monoclinic VOF3 (P21/c) by rVV10 (remark: doubtful) → mh* (harmonic average over directions) 7.338 m_e
orthorhombic Sr2SiO4 (Fddd) by PBEsol (remark: doubtful) → mh* (harmonic average over directions) 2.152 m_e
4H-CdBr2, two-dimensional crystal, 2-layer by LDA (remark: doubtful) → mh* (harmonic average over directions) 0.792 m_e
tetragonal Rb5AuO2Te (P4/mmm) by PBEsol (remark: doubtful) → mh* (harmonic average over directions) 1.971 m_e
monoclinic W2SnS4Se2 (Cm) by r²SCAN+D3(BJ) → mh* (harmonic average over directions) 0.930 m_e
tetragonal Rb2NaLiTe2 (P-4m2) by SCAN (remark: doubtful) → mh* (harmonic average over directions) 0.973 m_e
monoclinic Ag2Al2SO3 (C2) by PBEsol → mh* (harmonic average over directions) 1.827 m_e, GH 24.85 GPa, aggregate Young's modulus Y (VRH) 68.42 GPa, ω_max(Γ) of the simulation cell 844.2 cm⁻¹, Poisson's ratio from the Hill-averaged bulk and shear moduli 0.377, longitudinal sound velocity vl (polycrystalline) 4.968 km s⁻¹
monoclinic Pb6S2TeSe3 (Cm) by vdW-DF-cx (remark: doubtful) → mh* (harmonic average over directions) 0.105 m_e
monoclinic ordered SnS1.5Se0.5 (Cm) by r²SCAN+D3(BJ) (remark: doubtful) → mh* (harmonic average over directions) 0.546 m_e
tetragonal Cs2MgBr4 (I4/mmm) by SCAN+rVV10 (remark: doubtful) → mh* (harmonic average over directions) 1.656 m_e
orthorhombic RbK3C4O4 (Amm2) by WC (remark: doubtful) → mh* (harmonic average over directions) 2.459 m_e
orthorhombic MgGeSbAs (I212121) by PBEsol (remark: doubtful: the gap is so narrow that the bands may be inverted) → mh* (harmonic average over directions) 0.073 m_e
double perovskite Ca2AlTaO6 by r²SCAN (remark: doubtful) → mh* (harmonic average over directions) 3.570 m_e
tetragonal Zr2Pt2GaBi (I-42d) by MS0 → mh* (harmonic average over directions) 0.445 m_e
monoclinic Ga2Te5 (C2/m) by r²SCAN+D3(BJ) → mh* (harmonic average over directions) 0.292 m_e, GH 13.52 GPa, aggregate Young's modulus Y (VRH) 33.57 GPa
tetragonal Hf2SnGeO8 (I-4m2) by HSE06 → mh* (harmonic average over directions) 1.476 m_e, mixing enthalpy with respect to I41/amd HfGeO4 and I41/amd HfSnO4 10.76 meV per atom
monoclinic MgHgZnCdS4 (Cm) by PBEsol+D3(BJ) → mh* (harmonic average over directions) 0.289 m_e
orthorhombic MgPb2SSe2 (Imm2) by PBEsol → mh* (harmonic average over directions) 0.210 m_e, GH 27.01 GPa, aggregate Young's modulus Y (VRH) 70.14 GPa, Poisson's ratio from the Hill-averaged bulk and shear moduli 0.298, longitudinal sound velocity vl (polycrystalline) 3.665 km s⁻¹
monoclinic HfTiSnSe2S4 (Cm) by rev-vdW-DF2 (remark: doubtful: the gap is so narrow that the bands may be inverted) → mh* (harmonic average over directions) 0.449 m_e
monoclinic InGa3Se3S (Pm) by r²SCAN+D4+SOC → mh* (harmonic average over directions) 0.367 m_e
orthorhombic Ga2AlPAs2 (Imm2) by r²SCAN → mh* (harmonic average over directions) 0.218 m_e
triclinic ZnAs2F12 (P-1), two-dimensional crystal, 2-layer by rVV10 (remark: doubtful) → mh* (harmonic average over directions) 5.939 m_e
K2HfZrO6 (Cm) by r²SCAN (remark: doubtful: two programs disagree under PBEsol) → mh* (harmonic average over directions) 3.303 m_e
rhombohedral Na2ZrCl6 (R-3) by r²SCAN+D3(BJ) → mh* (harmonic average over directions) 1.281 m_e